Computed values

When SrSn4Te5 (No. 71) is calculated with r2SCAN with spin–orbit coupling (remark: The undoped crystal's own electrons and holes change the coefficient by 10 μV/K or more up to 10¹⁸ per cm³ at 600 K and up to 10¹⁹ at 900 K, and the second set's often at heavier doping and lower temperature too. Those values hang on the gap, and on giving electrons and holes the same relaxation time. r2SCAN usually makes a gap too narrow. HSE06 gives these bands a gap of 0.48 eV), the intrinsic Seebeck coefficient at 300 K is 113 uV/K, the intrinsic Seebeck coefficient at 600 K is 40 uV/K and the intrinsic Seebeck coefficient at 900 K is 4 uV/K.
We ran HSE06 with spin–orbit coupling on ordered Hg0.4Cd0.4Zn0.2Te (No. 119) and found that its undoped thermopower at 300 K with ∇T along a is -744 uV/K, its undoped thermopower at 600 K with ∇T along a is -379 uV/K, its undoped thermopower at 900 K with ∇T along a is -247 uV/K, its thermopower S (undoped, c direction, 300 K) is -815 uV/K, its thermopower S (undoped, c direction, 600 K) is -436 uV/K and its thermopower S (undoped, c direction, 900 K) is -316 uV/K.